{"compound": "initially clean Al(111) after adsorption of 10.9 S atoms per nm²", "system": "surface area of 0.83 nm² per cell", "method": "r2SCAN+rVV10", "remark": "a rebuilt layer, which a real surface needn't reach; from a provisional projection", "average S–Al ICOHP of added S bonded to 3 Al [eV]": -4.85, "mean BO(S–Al) by ICOBI, added S bonded to 3 Al": 0.71}